DFT results

| Compound | Symmetry | Case | Theory | Remark | Result |
|---|---|---|---|---|---|
| amorphous InGaZnO₄ (a-InGaZnO₄) | - | In atom (neighbours O at 2.07, 2.13, 2.17, 2.19 and 2.22 Å; nearest metal Zn at 3.06 Å; 4.19 Å from the defect) at an O vacancy (charge +1; the missing O was bonded to 1 In and 3 Zn; nearest metals Zn at 2.0 Å, In at 2.1 Å, Zn at 2.2 Å, Zn at 2.5 Å and Zn at 3.4 Å) | DFT (r2SCAN) | not checked against measurements; a learned potential made the glass; it may ionize in a larger cell; this method's Ga and In couplings were 30 to 70% too small in two measured radicals; the isotropic part lacks core polarization; this form is never the stable one in HSE06 | isotropic ¹¹⁵In hyperfine coupling 130 MHz; principal ¹¹⁵In hyperfine value (smallest in size) 129 MHz; principal ¹¹⁵In hyperfine value (middle in size) 130 MHz; principal ¹¹⁵In hyperfine value (largest in size) 132 MHz |
| the gas-phase reaction TaCl4(dmae) → TaCl4 + dmae | - | dmae: 2-dimethylaminoethoxo | a collision-limit estimate on CCSD(T)//PBE0-D3(BJ) | not checked against measurements | log10 of an upper bound on the high-pressure rate constant in s⁻¹ (200 °C) -33.2; log10 of an upper bound on the high-pressure rate constant in s⁻¹ (300 °C) -23.7; log10 of an upper bound on the high-pressure rate constant in s⁻¹ (400 °C) -17.1 |
| zinc-blende silicon carbide | - | C-site Cl (ClC), charge +3, no free-carrier scattering, 1e20 defects/cm³ | PBEsol (partly with r2SCAN force constants) + T-matrix and Boltzmann transport | the same calculation in r2SCAN missed its lab check on dopants that give free carriers; the defect's scattering is probably a little low; may not be converged in the phonon mesh; from a small supercell, whose images affect the defect strongly | lattice thermal conductivity at 200 K 369 W/(m K); lattice thermal conductivity at 400 K 177 W/(m K); lattice thermal conductivity at 600 K 123 W/(m K) |
| polar orthorhombic (Pca21) ZrO₂ with Ce on 12.5% of the cation sites | - | (111) film at 0% biaxial strain, one quasi-random Zr28Ce4O64 cell, single domain, axis 1 the long one and 3 along the polarization as counted from fluorite | r2SCAN+rVV10 | not checked against measurements | elastic constant C11 348 GPa; elastic constant C22 377 GPa; elastic constant C33 369 GPa; elastic constant C23 133 GPa; elastic constant C13 115 GPa; elastic constant C12 142 GPa |
| near-interfacial O_i defect in an a-Al₂O₃/a-InGaZnO₄ stack | - | 5.3 Å into the amorphous InGaZnO4 from interface 2, bonded to 1 Ga + 1 O + 1 Zn at charge +2, bonded to 1 Ga + 2 In at charge -2 | DFT (r2SCAN) | one site in one model; a metastable level in HSE06; the glass itself may hold the carrier; the same calculation in HSE06 missed its lab check | transition level above valence band of amorphous InGaZnO4 (0/-1) 1.10 eV |
| 5-atom copper nucleus on the clean monoclinic HfO₂(1̄11) surface | - | lowest form found, unreacted with the surface | r2SCAN+rVV10 | this method missed its lab check | binding energy per atom against isolated adatoms (positive if bound) 1.14 eV; energy to detach one atom as an isolated adatom 1.51 eV; energy per atom relative to the bulk metal 1.33 eV; binding energy per atom against free atoms (positive if bound) 2.81 eV; energy to split into adsorbed clusters of 3 and 2 atoms 1.55 eV |
| gas-phase reaction SiH2 → SiH + H | - | - | a collision-limit estimate on ωB97M(2)//PBE0-D3(BJ) | not checked against measurements | log10 of an upper bound on the high-pressure rate constant in s⁻¹ (200 °C) -19.3; log10 of an upper bound on the high-pressure rate constant in s⁻¹ (300 °C) -13.1; log10 of an upper bound on the high-pressure rate constant in s⁻¹ (400 °C) -8.8 |
| GaP | F-43m | coherent twin boundary on (111), a rotation twin | PBEsol on r2SCAN geometries | - | step in an electron's potential energy across the fault (going towards the cation face) -0.007 eV |